Calculated properties

crystal	system	theory	remark	result
polar orthorhombic (Pca21) ZrO2 with Se on 6.25% of the anion sites	stress-free, Zr32O60Se4 cell, single domain, axis 1 the long one and 3 along the polarization as counted from fluorite	DFT-LDA	not checked against measurements	elastic constant C11 375 GPa; elastic constant C22 360 GPa; elastic constant C33 284 GPa; elastic constant C23 118 GPa; elastic constant C13 120 GPa; elastic constant C12 158 GPa
H adsorbed on Si-terminated Mo3Si(110)	1.5 H atoms/nm², most stable site	r2SCAN+rVV10 on rescaled rev-vdW-DF2 geometries	the same calculation in rev-vdW-DF2 missed its lab check on pure metals	hydrogen adsorption energy E_ads referenced to gas-phase 1/2 H2 (negative values are exothermic) -0.08 eV